First-principles data

At the DFT (PBEsol) level, a (1 1 0) slab of SnSSe (No. 74) (8.0 Å thick layer) shows a surface energy per unit area of 0.3 J m⁻².
At the DFT (PBEsol) level, the (001) surface of MnP-type NiSi (Pnma) (14.0 Å film) (remark: doubtful: it includes the strain energy of another functional's geometry) shows a surface energy per unit area of 2.1 J m⁻².
According to PW91, a (0 1 0) slab of Mg<sub>2</sub>STe (No. 8) (10.8 Å thick layer) (remark: doubtful: it includes the strain energy of another functional's geometry) has a surface energy per unit area of 0.4 J m⁻².
At the DFT (PBEsol) level, a (11-20) slab of Cd<sub>2</sub>SSe (No. 166) (5.9 Å thick layer) (remark: doubtful: it includes the strain energy of another functional's geometry) shows a surface energy per unit area of 0.9 J m⁻².
At the DFT (PBEsol) level, a (0 0 1) slab of NaCl-type SnSe (9.0 Å thick layer) (remark: doubtful: it includes the strain energy of another functional's geometry) shows a surface energy per unit area of 0.3 J m⁻².
According to MEAM (force field), a (1 0 0) slab of NiFe<sub>4</sub> (No. 12) (11.6 Å thick layer) has a surface energy per unit area of 2.3 J m⁻².
According to DFT-LDA, the (11-20) surface of SbAs (R3m) (6.1 Å film) (remark: doubtful: it includes the strain energy of another functional's geometry) has a surface energy per unit area of 0.7 J m⁻².
According to DFT (PBEsol), a (0 0 1) slab of Ni<sub>2</sub>GeSi (No. 11) (17.0 Å thick layer) has a surface energy per unit area of 1.6 J m⁻².
According to DFT (PBE), a (1 0 0) slab of CuLaOS (No. 129) (4.0 Å thick layer) has a surface energy per unit area of 0.7 J m⁻².
At the SevenNet-0 (machine-learned potential) level, a (10-10) slab of Al<sub>4</sub>Li<sub>5</sub> (No. 164) (11.5 Å thick layer) shows a surface energy per unit area of 0.8 J m⁻².
At the DFT (PBE) level, a (0 0 1) slab of Ir<sub>2</sub>SbAsS<sub>2</sub> (No. 4) (5.9 Å thick layer) (remark: doubtful: it includes the strain energy of another functional's geometry) shows a surface energy per unit area of 1.0 J m⁻².
According to DFT (PBEsol), a (11-20) slab of Ti<sub>2</sub>Hf<sub>2</sub>C<sub>3</sub>N (No. 166) (4.7 Å thick layer) has a surface energy per unit area of 3.7 J m⁻².